Q: What does r2SCAN give for monoclinic Ca₂CrTaO₆ [C2/m, #12]?
A: The a-axis lattice constant is 9.442 Å, the b is 5.486 Å, the c-axis lattice parameter is 5.495 Å, the ρ_calc is 5.854 g/cc, the average nearest-neighbor distance is 2.049 Å and the ∠(a, c) of the conventional cell is 125.4 °.

Task: estimate the GFN1-xTB (tight binding) result for monoclinic PbGeSi₄N₈ [Pm, #6].
Answer: softest optical mode frequency at q = 0 (negative if unstable) 66.45 cm^-1

Task: estimate the r2SCAN result for orthorhombic Zr₂OF₅ [Imm2, #44] (constrained to the Ti₂OF₅ lattice).
Answer: average nearest-neighbor distance 2.023 Å and average nearest-neighbor distance at the 6-coordinate Zr site 2.050 Å

Task: estimate the r2SCAN result for hexagonal Cr₅Ge₃C [P6₃/mcm, #193] (-3.6% uniaxial deformation along [0001]).
Answer: magnetic moment per atom 0.7 μB/atom